Computed values

Within TASK, near-interface N_O in an a-Al2O3/a-In3GaZn2O8 stack (mixed Al/Ga/In coordination (1/1/1), 0.1 Å inside a-In3GaZn2O8 from interface 1) (remark: one site in one model; shallow levels aren't counted; includes a wider rearrangement of the stack; a more oxidized form may be more stable; its depth differs with its charge) is found to have an energetically favored charge state with the Fermi level at the top of the valence band of amorphous In3GaZn2O8 of 5 e and a q at E_F = E_CBM of amorphous In3GaZn2O8 of -1 e.
N_O + H near the interface of amorphous HfO2 on amorphous In3GaZn2O8 (2.6 Å from interface 1 on the amorphous In3GaZn2O8 side) was studied in r2SCAN (remark: one site in one model; shallow levels aren't counted; the passivant doesn't stay bonded at the defect; a nearby site is lower; a lower state of another sort isn't counted; includes a wider rearrangement of the stack; a more oxidized form may be more stable), where its energetically favored charge state with the Fermi level at the top of the valence band of amorphous In3GaZn2O8 equals 6 e and its q at E_F = E_CBM of amorphous In3GaZn2O8 equals 0.00 e.